First-principles data

When YTe2S (Cmcm) is calculated with r2SCAN+D4, the monolayer ionization potential is 4.63 eV, the ΔE_vac across an isolated layer is 0.00 eV, the calculated E_g(monolayer) − E_g(bulk) is 0.00 eV, the 2D magnetization M_2D of a freestanding layer is 0 μB per nm² and the E_exf is 21.1 meV/Å². We ran optB86b-vdW on SnSe3 (P21/m) and found that its monolayer ionization potential is 5.27 eV, its ΔE_vac across an isolated layer is 0.00 eV, its calculated E_g(monolayer) − E_g(bulk) is 0.00 eV, its 2D magnetization M_2D of a freestanding layer is 0 μB per nm² and its E_exf is 38.9 meV/Å². When La2TeI2 (R-3m) (orbitals: I La Te) is calculated with r2SCAN+D4, the monolayer ionization potential is 3.75 eV, the ΔE_vac across an isolated layer is 0.00 eV, the calculated E_g(monolayer) − E_g(bulk) is 0.00 eV, the 2D magnetization M_2D of a freestanding layer is 0 μB per nm² and the E_exf is 9.58 meV/Å². When Ca4S3 (R-3m) is calculated with vdW-DF3-opt2, the monolayer ionization potential is 3.84 eV, the ΔE_vac across an isolated layer is 0.00 eV, the calculated E_g(monolayer) − E_g(bulk) is 0.00 eV, the 2D magnetization M_2D of a freestanding layer is 0 μB per nm² and the E_exf is 89.8 meV/Å².